Calculated properties

| crystal | symmetry | system | theory | remark | result |
|---|---|---|---|---|---|
| ordered Hf0.5Zr0.5O2 | Pc, monoclinic | hydrogen-tungsten pair (H_i–W_Hf), polar orthorhombic phase, Hf and Zr in alternate (001) planes, charge -1, spin 1, about C1 symmetry, nucleus: O with 1 W at 2.10 Å, 1 Hf at 2.14 Å and 1 Zr at 2.14 Å, 2.1 Å from the atom with the most spin | HSE06 | - | smallest-magnitude principal value of the ¹⁷O hyperfine tensor 1.63 MHz; oxygen-17 hyperfine interaction tensor eigenvalue with the middle absolute value 3.83 MHz; largest-magnitude principal value of the ¹⁷O hyperfine tensor -6.04 MHz; core spin-polarisation contribution to A_iso(¹⁷O) 1.72 MHz |
| restructured amorphous SiO2 surface bearing free OH groups following uptake of 1.4 HCl per nm² | - | 1.45 nm² cell | r2SCAN+rVV10 | a rebuilt layer, which a real surface needn't reach; from a provisional projection; one patch of a glass that a learned potential made | mean ICOHP of the intact O–Si back bonds before modification, for surface O bonded to 1 H of the added atoms -8.95 eV; mean ICOHP per intact O–Si back bond in the modified surface, surface O carrying 1 added H -9.34 eV |
| 4H-polytype SiC(000-1) otherwise covered by H | - | reaction H2O(g) → OH* + H* (dissociative adsorption) at two neighbouring top atoms (bare C and bare C), 0.98 nm² cell | RPBE//r2SCAN+rVV10 | r2SCAN+rVV10 missed its lab check on barriers; a lower path may exist; a spin crossing wasn't calculated; its electronic state is in doubt | forward reaction barrier from the adsorbed state 0.74 eV; transition state energy with respect to the isolated reactants 0.65 eV; energy barrier of the reverse step 3.00 eV |
| hydroxylated α-Al2O3(0001), with 15.3 bridging OH per nm² | - | Mg atom (bonded to 3 O of the surface) of the adsorbed product of the step O-H* + O-Mg(C5H5)* → (O)2Mg* + CpH (earlier: MgCp2 binds at O-H and loses Cp as CpH), coverage 0.73 per nm² | r2SCAN ΔSCF on r2SCAN+rVV10 geometries | not checked against measurements; the product may have lower forms | ΔE_B(Mg 2p3/2) relative to Mg bonded to 10 C in gas-phase Cp2Mg -2.70 eV; initial-state part of the Mg 2p3/2 shift (relative to Mg bonded to 10 C in gaseous MgCp2) -2.36 eV; final-state (screening) part of the Mg 2p3/2 shift (relative to Mg bonded to 10 C in gaseous MgCp2) -0.34 eV |
| HI adsorbed on (111)-oriented rhodium after prior adsorption of 1.9 C₅H₅ groups per nm² | - | 1.57 nm² cell | RPBE//rev-vdW-DF2 | the same calculation in rev-vdW-DF2 missed its lab check on clean surfaces; an adsorbed state may be short-lived; the clean surface was searched harder than the layer; the clean surface's cell may differ in width | adsorption energy penalty vs. the clean surface (positive = weaker binding) 0.29 eV |
| a-InGaZnO (In:Ga:Zn = 1:4:1) | - | Ga atom (bonded to 4 O; 2.54 Å from the defect) at interstitial H (charge -1; as a hydroxyl; nearest metals Ga at 2.5 Å, Zn at 2.5 Å, Ga at 2.5 Å, Ga at 2.5 Å and Ga at 2.7 Å) | LAK on r2SCAN geometries | such values missed their lab check; a learned potential made the glass; metals trap two of the electrons, and in HSE06 such forms are almost never as stable as charge +1; includes a lasting rearrangement of the glass | nuclear quadrupole coupling constant C_Q of ⁷¹Ga 14.0 MHz |
| water-solvated [RhCl3(H2O)3] complex | - | octahedral, singlet | B3LYP-D4/C-PCM with no outer waters | - | minimum Rh–Cl bond length 2.322 Å; maximum bond length r_max(Rh–Cl) 2.369 Å; shortest bond distance between rhodium and an aqua ligand 2.062 Å; max. rhodium–water bond length r(Rh–O_w) 2.125 Å |
| H-covered Ge(111) with one adatom bound to each topmost Ge | - | etch step (*Ge)3Ge(OH) + H2O(g) + H2O(g) → (*Ge)2Ge(OH)2 + *GeH + H2O(g) (H2O breaking the Ge-Ge back bond, with a second H2O as the proton's relay), 1.25 nm² cell | r2SCAN+rVV10 | - | length of the newly formed Ge–O bond in the product 1.80 Å; length of the newly formed Ge–H bond in the product 1.54 Å |
| Si2H6* → SiH3SiH2* + H* on Cl-precovered, Si-terminated CoSi2(111) (9.9 Cl/nm²) | - | 1.12 nm² cell | harmonic transition-state theory on optB88-vdW//rev-vdW-DF2 | the same calculation in rev-vdW-DF2 missed its lab check on clean surfaces' barriers; the surface itself rearranges; the layer has a lower arrangement that the search missed; the layer rearranges into a higher form than its reference, and a lower one may exist; may include a further rebuilding of the surface; a lower path may have been missed | log₁₀ of the forward rate constant k_f (s⁻¹) at 200 °C -8.3; log₁₀ of the forward rate constant k_f (s⁻¹) at 300 °C -4.9; log₁₀ of the forward rate constant k_f (s⁻¹) at 400 °C -2.6 |
| gaseous GeCl(OH)2 | - | name: chlorodihydroxogermanium | G0W0@ωB97X-D3(BJ)//ωB97X-D3(BJ) | not checked against measurements | binding energy of occupied level 13 counted down from the HOMO, degenerate levels counted once 16.7 eV; binding energy of occupied level 14 counted down from the HOMO, degenerate levels counted once 19.4 eV; binding energy of occupied level 15 counted down from the HOMO, degenerate levels counted once 25.2 eV; binding energy of occupied level 16 counted down from the HOMO, degenerate levels counted once 31.3 eV; binding energy of occupied level 17 counted down from the HOMO, degenerate levels counted once 31.8 eV |
| wurtzite GaN | P63mc | Mg on Ga's site next to interstitial F, charge -1, spin 1/2, about Cs symmetry, nucleus: Ga with 4 N at 1.95 to 1.96 Å, 1.95 Å from the atom with the most spin, mean of 2 alike | r2SCAN on HSE06 geometries | - | nuclear quadrupole coupling constant (NQCC) of gallium-69 18.1 MHz; local spin population from Voronoi analysis -0.008 electrons |
| anatase TiO2 with 1 Gd for Ti and 1 F for O in 16 formula units | - | lowest arrangement found, stress-free, space group Pm | r2SCAN+rVV10 | not checked against measurements; functionals give different space groups | effective CN of Gd atoms 5.8; maximum atomic displacement of Gd relative to its ideal position 0.03 Å; maximum atomic displacement of O relative to its ideal position 0.41 Å; maximum atomic displacement of F relative to its ideal position 0.67 Å |